Simulation summary

Crystal  Symmetry  Functional  Average plasma frequency parallel to the layers calculated with r2SCAN [eV]
trigonal zirconium monochloride (ZrCl)  P-3m1, trigonal  r2SCAN  2.87